DFT results

adsorption system of Mo(CO)6 on hydroxylated ZrO2(-111) (monoclinic phase), 4.5 bridging OH nm^-2, molecular adsorption, coverage 0.75 nm⁻² by r2SCAN+rVV10 => shortest bond from adsorbate O to surface Zr 2.61 Å, largest change in Mo-C bond length on adsorption -0.030 Å